compound; space group; system; functional; remark; result
(11-20)-oriented W2MoCrN4 surface; P-6m2; film thickness 5.6 Å; DFT-PBEsol; -; specific surface energy 2.49 J/m^2
(100)-oriented orthorhombic EuF3 surface; -; film thickness 9.9 Å; DFT-PBEsol; -; net spin moment 1.50 μB/atom
Ba4GeTeI2; P2/m; neutral Ge-on-Te antisite, 32-atom cell; TM; -; "net spin magnetic moment per cell 1.995 Bohr magnetons; largest on-site spin moment 0.177 Bohr magnetons"
ordered MoS1.75Te0.25; P3m1; Fe(Mo) defect (site 4 of 4), on 1 of 12 sublattice sites; vdW-DF2; doubtful: it includes the strain energy of another functional's geometry; substitution energy 1.52 eV
(0001)-oriented Mn2Bi3 surface; R-3c; film thickness 8.7 Å; DFT-HSE06; -; "density of states within about 0.2 eV of the Fermi energy 0.469 states/eV per atom; degree of spin polarisation around EF -4.58 %; largest on-site spin moment 4.606 Bohr magnetons"
Ta8W; I4/mmm; neutral Ta vacancy (8-fold site), 27-atom cell, W-rich; r²SCAN+D3(BJ)-ATM; -; formation enthalpy 3.26 eV
YScPt2; P2_1/m; Pd(Pt) defect (10-fold site), on 1 of 16 sublattice sites; r²SCAN+rVV10; -; density of states within about 0.4 eV of the Fermi energy 0.503 states/eV per atom
V3Mo5; P4/mmm; -; DFT (LDA); -; density of states within about 0.4 eV of the Fermi energy 0.641 states/eV per atom
SrCa5Ir2O12; P1; -; DFT-r2SCAN; -; largest on-site spin moment 1.669 Bohr magnetons
NaGeF2Br; P2_1/m; -; PET-MAD-S 1.6 (machine-learned potential); -; enthalpy of formation -2.06 eV atom⁻¹
Nb2WS4Se2; Cm; -; HSE06+D3(BJ); -; density of states within about 0.2 eV of the Fermi energy 0.483 states/eV per atom
SrRuIrO6; P312; -; DFT-HSE06; doubtful; "calculated maximum gap around the Fermi energy 1.528 eV; calculated gap between the highest occupied and lowest unoccupied levels 1.528 eV; largest on-site spin moment 1.980 Bohr magnetons"
La2Ag3CuSn4; P-4m2; neutral Sn vacancy (site 2 of 3), 30-atom cell, from the pure elements; PET-OMAD-S (machine-learned potential); -; formation enthalpy 0.98 eV
NbS2H; R3m; -; DFT (LDA); -; "C13 12.20 GPa; C33 52.07 GPa; C44 19.49 GPa; Poisson's ratio (Voigt–Reuss–Hill average) 0.225"
Nb3AsSe3; P6_3/m; Sn(As) defect, on 1 of 4 sublattice sites; DFT-r2SCAN; -; "lattice constant a 10.03 Å; unit cell dimension c 3.559 Å; avg. dopant–NN distance (6 neighbors) 2.776 Å; ΔV/V (per-atom volumes) 1.855 %"
(11-20)-oriented Mg2Pb3S4Se surface; R-3m; film thickness 6.0 Å; HSEsol; -; CBM depth below vacuum 4.27 eV